TiTaAl6 in Cmmm, neutral Al vacancy (site 1 of 3), 32-atom cell, from the pure elements by PBE (remark: doubtful: it includes the strain energy of another functional's geometry) → formation enthalpy 2.19 eV